Calculated properties

Compound	System	Theory	Remark	Valence-band maximum relative to that of the wurtzite phase, aligned at the anions [eV]	Conduction band edge position relative to the wurtzite conduction band edge, aligned at the anions [eV]
Zn+Zr co-substituted GaN in the zinc blende structure (cation site fractions: Zn 25%, Zr 25%)	no applied stress, one SQS realization with cell contents Ga24Zn12Zr12N48	HSE06 on r2SCAN+rVV10 geometries	not checked against measurements	-0.05	-0.26
planar-constrained hexagonal h-AlN with 12.5% of the cations replaced by B and 12.5% by Y	no applied stress, one SQS realization with cell contents Al36B6Y6N48	HSE06 on r2SCAN+rVV10 geometries	not checked against measurements	0.43	0.09